{"compound": "Cs6OSe2", "space_group": "P-3m1", "system": "on the lattice of Rb6OSe2", "method": "DFT (r2SCAN)", "me* [m_e]": 0.73}
{"compound": "CaPbTeO6", "space_group": "P312, no. 149", "system": "at the lattice parameters of SrPbTeO6", "method": "MACE-MPA-0 (machine-learned potential)", "K0 [GPa]": 59}
{"compound": "Li2SnGeO4", "space_group": "Cm, no. 8", "method": "DFT (r2SCAN)", "remark": "doubtful", "me* [m_e]": 0.65}
{"compound": "Hf2Ti2IrCu", "space_group": "P4/mmm", "system": "-3.6% biaxial strain in the (001) plane", "method": "TM", "density of states within about 0.2 eV of the Fermi energy [states/eV per atom]": 0.532}